crystal & space group & case & functional & electron affinity χ [eV] & experiment \\
\hline
t-HfO$_{2}$(100) surface & - & 3.6 Å thick film & DFT (PBE) & 2.14 & HfO2 (phase not stated): electron affinity 2.5 eV \\
zinc-blende AlAs & F-43m & (110) surface, 6.0 Å film & HSE06@PBE & 4.87 & AlAs (zincblende, F-43m): electron affinity 3.5 eV (298 K) \\